Calculated properties

Nb4Ge2C (Pbam) by r2SCAN → imaginary part of the interband dielectric function at 3 eV 17, imaginary part of the interband dielectric function at 5 eV 12
Hf2AlSi3 (Amm2) by r2SCAN → imaginary part of the interband dielectric function at 0.5 eV 34, imaginary part of the interband dielectric function at 0.75 eV 29, imaginary part of the interband dielectric function at 1 eV 29, imaginary part of the interband dielectric function at 1.25 eV 27, imaginary part of the interband dielectric function at 1.5 eV 24, imaginary part of the interband dielectric function at 2 eV 20
IrSnP (P2_1/c) by r2SCAN → imaginary part of the interband dielectric function at 3 eV 16, imaginary part of the interband dielectric function at 5 eV 12
SnBi (I-4m2) by r2SCAN+rVV10 → imaginary part of the interband dielectric function at 3 eV 4.7, imaginary part of the interband dielectric function at 5 eV 4.2